* fluorinated β-Ga₂O₃(010) with 11.6 F/nm², reaction Ga* + 3 F* + PEt3(g) → Ga vacancy + GaF3(PEt3)(g) at a top Ga atom (originally bonded to 3 F and 2 O), 1.37 nm² surface cell: ωB97M-V//r²SCAN+rVV10 (remark: not checked against measurements; the surface is metastable, as it has a lower form) energy of the overall reaction per atom removed 3.06 eV
* an isolated pair of neutral Kr and Zr atoms, lowest electronic state found, classical scattering by the repulsive part of the potential, by centre-of-mass energy: scalar-relativistic MP2 (remark: not checked against measurements) momentum transfer cross-section σ_mt at a collision energy of 100 eV 5.05 Å², momentum transfer cross-section σ_mt at a collision energy of 300 eV 3.05 Å², momentum transfer cross-section σ_mt at a collision energy of 1000 eV 1.58 Å², momentum transfer cross-section σ_mt at a collision energy of 3000 eV 0.828 Å²